{"compound": "[Pb(C6H5N3)(H2O)4]²⁺ in aqueous solution", "system": "roughly square pyramidal, singlet, ligand bound by 1 ring N, protonated at ring N; ligand, in any protonation state: benzotriazole", "method": "B3LYP-D4/C-PCM with no outer waters", "bond length d(Pb–N) to the ligand's ring donor atom [Å]": 2.617, "shortest Pb–O(aqua) bond length [Å]": 2.500, "Pb–H2O bond length (max) [Å]": 2.662}